First-principles data

formula; functional; remark; log10(k∞/cm³ molecule⁻¹ s⁻¹) at 100 °C; log10(k∞/cm³ molecule⁻¹ s⁻¹) at 200 °C; log10(k∞/cm³ molecule⁻¹ s⁻¹) at 300 °C; log10(k∞/cm³ molecule⁻¹ s⁻¹) at 400 °C
MoO2F + SiCl3F abstraction channel of the gas-phase MoO2F2 + SiCl3 reaction; transition-state theory with Eckart tunneling on CCSD(T)//ωB97X-D3(BJ); "not checked against measurements; overstated, as the saddle lies below the reactants; its basis overbinds saddles with such heavy atoms, so the barrier is probably too low"; -16.1; -16.0; -15.8; -15.7